Within DFT-HSE06, Ca on Hf's site next to interstitial Cu in monoclinic HfO2 (P21/c) (in its lowest form at each charge) (remark: the supercell may bias an open shell's anisotropy; not checked against measurements) is found to have a ΔE^f (q = 0, hydrostatic, ΔV/V_0 = -1.5%) of 235 meV, a ΔE^f (q = 0, hydrostatic, ΔV/V_0 = +1.5%) of -231 meV, a formation energy at -2% (001) biaxial strain relative to the unstrained crystal, q = 0 of 506 meV, a formation energy at +2% (001) biaxial strain relative to the unstrained crystal, q = 0 of -465 meV, a formation energy relative to the unstrained crystal at -1% strain under [100] uniaxial stress, defect charge 0 of 127 meV and a formation energy relative to the unstrained crystal at +1% strain under [100] uniaxial stress, defect charge 0 of -130 meV.

The Sr–Ta complex (Sr_Hf–Ta_Hf) in Hf1 O4 Zr1 (Pc) (ordered alloy, lowest-energy configuration for each charge state) was studied in DFT-HSE06 (remark: the spin is unsure; the pair may not be bound; not checked against measurements), where its formation enthalpy change ΔH_f of the defect (q = -3, E_F = E_VBM) at -1.5% hydrostatic volumetric strain equals 316 meV, its formation enthalpy change ΔH_f of the defect (q = -3, E_F = E_VBM) at +1.5% hydrostatic volumetric strain equals -310 meV, its change in defect formation energy at -2% biaxial strain in the (001) plane for charge state -3, with the Fermi level at the VBM equals 294 meV, its change in defect formation energy at +2% biaxial strain in the (001) plane for charge state -3, with the Fermi level at the VBM equals -419 meV, its ΔE_f (q = -3, E_F = E_VBM) at -1% strain under uniaxial stress along [100] equals 4 meV and its ΔE_f (q = -3, E_F = E_VBM) at +1% strain under uniaxial stress along [100] equals -22 meV.

Within DFT-HSE06, the Mn–H complex (Mn_Ga–H_i) in alpha-GaN (ground-state configuration in each charge state) (remark: the pair may not be bound; not checked against measurements) is found to have a formation enthalpy change ΔH_f of the defect (q = +2, E_F = E_VBM) at -1.5% hydrostatic volumetric strain of 138 meV, a formation enthalpy change ΔH_f of the defect (q = +2, E_F = E_VBM) at +1.5% hydrostatic volumetric strain of -136 meV, a change in defect formation energy at -2% biaxial strain in the (001) plane for charge state +2, with the Fermi level at the VBM of 259 meV, a change in defect formation energy at +2% biaxial strain in the (001) plane for charge state +2, with the Fermi level at the VBM of 25 meV, a change in defect formation energy at -1% strain under uniaxial stress along [100] for charge state +2, most favorable orientation, Fermi level at the VBM of 116 meV and a change in defect formation energy at +1% strain under uniaxial stress along [100] for charge state +2, most favorable orientation, Fermi level at the VBM of 28 meV.